DFT results

At the DFT (r2SCAN) level, La2Ni8As (Amm2, #38) shows an absolute value of the nuclear quadrupole coupling constant of arsenic of 30.9 MHz and a position of the highest-frequency peak in the arsenic NQR spectrum of 15.5 MHz.
According to r2SCAN+rVV10, anti-CdCl2-type yttrium hypocarbide has a position of the reflectivity dip of 480 nm and a reflectance at the dip of 27 %.
At the DFT (r2SCAN) level, LaScCu10 (Pmmm, #47) shows a ⟨q_Bader⟩(La) of 1.47 e, a ⟨q_Bader⟩(Sc) of 1.66 e and a ⟨q_Bader⟩(Cu) of -0.31 e.
According to DFT (r2SCAN), SrAgZn3 (Cmcm, #63) has a R(450 nm) of 72 %, a R(550 nm) of 73 %, a R(633 nm) of 77 % and a R(650 nm) of 77 %.
At the hybrid DFT (HSE06) level, C11H10Cl2N2 (Cc, #9) shows a calculated band gap of 3.75 eV.
According to DFT (r2SCAN), Sc4InC2Sb (P-6m2, #187) has a Vzz at the Sb nucleus of -35.1 ×10²¹ V/m², a Sb-site field-gradient asymmetry parameter of 0.00, an absolute value of the nuclear quadrupole coupling constant of antimony of 460 MHz and a position of the highest-frequency peak in the antimony NQR spectrum of 138 MHz.
According to r2SCAN+U, K2NaNiF6 (I4/mmm, #139) has a formation energy from the elements of -2.67 eV/atom.
At the DFT (r2SCAN) level, YPd4Au2 (I4/mmm, #139) shows an imaginary part of the dielectric constant due to interband transitions at 3 eV of 15 and an imaginary part of the dielectric constant due to interband transitions at 5 eV of 5.3.
According to DFT (r2SCAN), FePdPt2 (P4/mmm) has a Drude plasma frequency of 6.99 eV, a √⟨v_F²⟩ of 6.51 ×10⁵ m/s, a ρ0 × λ of 7.24 ×10⁻¹⁶ Ω m², a smallest principal plasma frequency of 4.72 eV, a maximum Drude plasma frequency of 7.89 eV and a resistivity–mean free path product along the best axis of 5.50 ×10⁻¹⁶ Ω m².
At the DFT (r2SCAN) level, ScNi4Si (Cmmm, #65) shows an optical absorption per unit volume of a small spherical particle in water between 400 and 700 nm of 20 μm²/μm³ and an optical absorption per unit volume of a small spherical particle in water between 700 and 1350 nm of 4.4 μm²/μm³.
At the DFT (r2SCAN) level, La4Ir2F (Fd-3m, #227) shows a density of states at the Fermi level of 0.64 per eV per atom.
At the r2SCAN+rVV10 level, Cu2HgGeTe3S (Cm, #8) shows an optical absorption per unit volume of a small spherical particle in water between 400 and 700 nm of 9.4 μm²/μm³ and an optical absorption per unit volume of a small spherical particle in water between 700 and 1350 nm of 3.9 μm²/μm³.
According to DFT (r2SCAN), Ag5Au7 (C2/m, #12) has a ⟨q_Bader⟩(Ag) of 0.22 e and a ⟨q_Bader⟩(Au) of -0.16 e.
At the r2SCAN+rVV10 shifted to the HSE06 gap level, C19H14N2O3 (P-1, #2) shows a direct absorption onset at α = 1 μm⁻¹ of 3.74 eV, a calculated absorption threshold measured from the band-gap energy of 0.03 eV, a direct absorption onset at α = 10 μm⁻¹ of 3.80 eV, a direct absorption coefficient at 589 nm of 0.00 per μm and a η_max of an ideal 0.5 μm thick solar cell (direct transitions only) of 0.4 %.
According to r2SCAN shifted to the HSE06 gap, ytterbium fluoride selenite (Yb(SeO3)F) (P21/c, #14) has a refractive index approximately perpendicular to (001) at a wavelength of 589 nm of 1.76, a n (E ∥ b, λ = 589 nm) of 1.82 and an index of refraction at 10° to the a-axis for a wavelength of 589 nm of 1.89.
According to DFT (r2SCAN), SrPdAl (Pbcm, #57) has a volume per atom of 23.1 A^3/atom.
According to DFT (r2SCAN), Ta8CN7 (Fm-3m, #225) has an imaginary part of the dielectric constant due to interband transitions at 3 eV of 3.7 and an imaginary part of the dielectric constant due to interband transitions at 5 eV of 3.9.
At the DFT (r2SCAN) level, UCuGe (P-6m2, #187) shows a bulk resistivity times mean free path along the axis where the product is largest of 33.1 ×10⁻¹⁶ Ω m² and a spin polarization P of the electric current of 74 %.
At the DFT (r2SCAN) level, BaZnIn2Sn (Imm2, #44) shows a formation energy from the elements of -0.47 eV/atom.
According to DFT (r2SCAN), Sc2MgIn (Fm-3m, #225) has a volume per atom of 22.4 A^3/atom.
According to hybrid DFT (HSE06), Ra2LuMoO6 (Immm, #71) has a calculated lowest direct bandgap of 1.07 eV.
At the r2SCAN+rVV10 level, C18H15N3O (P-1, #2) shows a Bader volume averaged over C sites of 9.8 Å3, a Bader volume averaged over H sites of 6.2 Å3, a Bader volume averaged over O sites of 17.5 Å3 and a Bader volume averaged over N sites of 11.0 Å3.
At the r2SCAN+U level, potassium nickel phosphate (KNiPO4) (R-3, #148) shows a formation energy from the elements of -2.23 eV/atom.
According to DFT (r2SCAN), BaWN3 (C2, #5) has an electron occupation of the 5p subshell per barium atom of 6.0, a barium 5p band centre (filled states only, valence band top at zero) of -12.65 eV, an electron occupation of the 5d subshell per tungsten atom of 3.7, a tungsten 5d band centre (filled states only, valence band top at zero) of -4.15 eV, an electron occupation of the 2p subshell per nitrogen atom of 4.0 and a nitrogen 2p band centre (filled states only, valence band top at zero) of -3.44 eV.